Simulation summary

UPd₂Al₃ (P6/mmm, hexagonal) | PBEsol+D3(BJ) (remark: not the ground state) | magnetic moment: 0.36 μ_B/atom
TiAu2 (I4/mmm) | r2SCAN meta-GGA | magnetic moment: 0.19 μ_B/atom
FeGe₂ (iron digermanide) (C2/m, monoclinic) | HSEsol | magnetic moment: 0.41 μ_B/atom
Re₄Fe₂PtCo₃ (P4mm, tetragonal) | r2SCAN meta-GGA | magnetic moment: 0.96 μ_B/atom
U₄Te₃O₄ (I4/mmm, tetragonal) | HSE06 hybrid DFT | magnetic moment: 0.91 μ_B/atom
CuMoF₆ (R3̄, rhombohedral) | MS-B86bl | magnetic moment: 0.12 μ_B/atom
MoCu₃S₄ (P4̄3m, cubic) | HSE06 hybrid DFT | magnetic moment: 0.12 μ_B/atom
MnFe₈Pd₂Ni (Pmm2, orthorhombic), -1.2% uniaxial strain along [001] | r2SCAN meta-GGA | magnetic moment: 2.25 μ_B/atom